BaCa2Pb (Cmcm) was studied in MACE-MPA-0 (machine-learned potential) (remark: doubtful: it relaxed to a cell whose proportions differ from the given one's by over 8%), where its E_form equals -0.40 eV per atom.

Within MS2, Ag3NbP2Cl2 (Fmm2) (remark: doubtful: it includes the strain energy of another functional's geometry) is found to have an E_form of -0.04 eV per atom.

Within DFT-r2SCAN, Ti3Cu5 (P4/mmm) is found to have an E_form of -0.10 eV per atom.

D03 Mn3Ge was studied in DFT-PBEsol (remark: doubtful), where its E_form equals -0.17 eV per atom.

Within BEEF-vdW, delta-WC is found to have an E_form of -0.18 eV per atom. Measurements on it find a formation enthalpy of -9.1 kcal/mol (hexagonal).

Cd2OSe (I-42d) was studied in DFT-r2SCAN, where its E_form equals -0.92 eV per atom.

Mo3Pd2 (I4/mmm) was studied in rMS-RPBEl, where its E_form equals 0.02 eV per atom.

LaPt4Ag (F-43m) was studied in PET-OMat-S (machine-learned potential), where its E_form equals -0.74 eV per atom.

CaHfN2O8 (P-3) was studied in DFT-r2SCAN, where its E_form equals -1.42 eV per atom.

Within WC, Pt2BiSbAs2 (P21) (remark: doubtful: it includes the strain energy of another functional's geometry) is found to have an E_form of -0.42 eV per atom.

BaLa2Fe (R-3m) was studied in DFT-PBEsol, where its E_form equals 0.17 eV per atom.

Within DFT-PBEsol, Ti2In3 (P4/m) is found to have an E_form of -0.18 eV per atom.

Within DFT (LDA), W2RuCu (P4/mmm) is found to have an E_form of 0.19 eV per atom.

Within DFT (LDA), ordered ZnVSe1.5S1.5 (Pm) (remark: doubtful: it includes the strain energy of another functional's geometry) is found to have an E_form of -0.65 eV per atom.

NaBi2TaO6 (R3) (R3 order with 29% unlike pairs) was studied in DFT-HSE06, where its E_form equals -1.88 eV per atom.

Ti6In2N (P-3m1) was studied in SOGGA, where its E_form equals -0.66 eV per atom.